Calculated properties

Q: What does r²SCAN+rVV10 give for a random alloy of Ge0.756Mg0.244Te in R3m?
A: The average volume per atom is 26.8 Å³ per atom.

Task: estimate the r2SCAN meta-GGA result for a (100) slab of SmRhSi₃ in I4mm, no. 107 (SmRhSi₃-terminated, with SmRhSi₃ beneath).
Answer: direction-averaged surface stress (tensile positive) 2.3 N/m

Q: What does r²SCAN with HSE06 band edges give for an oxygen vacancy (V_O) in aluminum orthotantalate in Pbcn, no. 60 (Wyckoff 8d, x = 0.23, y = 0.19, z = 0.08) (remark: further charges may be stable)?
A: The PL FWHM (300 K, hole capture, initial charge +1) is 0.70 eV.

Task: estimate the r2SCAN meta-GGA result for a (100) slab of AlIrO₄ in Cmmm, no. 65 (O-terminated, with AlIrO₂ beneath).
Answer: m_loc of the uppermost Ir sites 0.46 μ_B

Q: What does HSE06 hybrid DFT give for a (001) slab of BeCdGe₂P₄ in I4̄, no. 82 (terminated by half a layer of P, with BeGe beneath, from the bulk band edges)?
A: The ionization potential (IP) is 5.94 eV.

Task: estimate the HSE06 hybrid DFT result for a nitrogen-for-oxygen substitution (N_O) in orthorhombic calcium zirconium trioxide in Pnma, no. 62 (Wyckoff 8d, x = 0.2, y = 0.56, z = 0.7).
Answer: trap level E_t − E_v (+3/+2) 1.72 eV, trap depth E_c − E_t (+3/+2) 3.94 eV, trap level E_t − E_v (0/−1) 2.18 eV and trap depth E_c − E_t (0/−1) 3.48 eV

Q: What does r²SCAN with HSE06 band edges give for an oxygen vacancy (Vac_O) in distrontium divanadate in C2/m, no. 12 (2c site (0, 0, 0.5)) (remark: further charges may be stable)?
A: The N_unpaired (q = +2) is 0.00, the N_unpaired (q = +1) is 1 and the N_unpaired (q = 0) is 0.00.

Q: What does HSE06 hybrid DFT give for La on Zr's site next to Sc on Zr's site in monoclinic ZrO2 in P21/c (remark: the host may rearrange around La_Zr–Sc_Zr(0))?
A: The E_b (energy cost of separating the pair) for La_Zr⁰ + Sc_Zr⁰ ⇌ (La_Zr–Sc_Zr)⁰ is 1.39 eV.

Task: estimate the r²SCAN+rVV10 result for the (10-1) surface of MoSbOF9 in P21/c (ending in O over F, F (out of SbF2), Mo, 2 F, F, F, F, F, O, SbF (out of SbF2), F, SbF2 and Mo, from the bulk band edges).
Answer: ionization potential (IP) 9.77 eV

Q: What does r2SCAN meta-GGA give for the (01-12) surface of BaSrGa2Si2 in P-3m1 (ending in Ga over Si)?
A: The direction-averaged surface stress (tensile positive) is 0.6 N/m.

Q: What does HSE06 hybrid DFT give for Zn on Si's site next to a vacancy of Si in diamond cubic Si in Fd-3m (remark: another spin is within 0.1 eV)?
A: The defect magnetic moment μ in the q = -2 state is 2 μ_B.

Q: What does r2SCAN meta-GGA give for a (101) slab of Ca₅MgZn₂ in I4/mcm, no. 140 (terminated by half a layer of Ca, with Ca and Zn beneath)?
A: The γ_surf is 0.69 J/m^2.

Q: What does r2SCAN meta-GGA give for a (011̄1) slab of hexagonal yttrium oxide sulfide (O-terminated, with Y beneath)?
A: The outward relaxation of surface O atoms relative to the slab center is -0.14 Å.

Q: What does r²SCAN+rVV10 give for a (001) slab of LiBa₂N in P4₂/nmc, no. 137 (BaN-terminated, with Ba beneath)?
A: The outward relaxation of surface N atoms relative to the slab center is -0.28 Å and the outward relaxation of surface Ba atoms relative to the slab center is -0.11 Å.

Q: What does HSE06 hybrid DFT give for a sodium vacancy (V_Na) in Na₂PdO₂ in Immm, no. 71 (remark: further charges may be stable)?
A: The trap level E_t − E_v (0/−1) is 0.59 eV and the trap depth E_c − E_t (0/−1) is 2.52 eV.

Q: What does r²SCAN with HSE06 band edges give for H vacancy in Li4CaB10O16(OH)4 in Pnc2 (site 4c at 0.32 0.12 0.36, in the growth that favours it most) (remark: further charges may be stable)?
A: The formation energy with the Fermi level at midgap is 0.40 eV.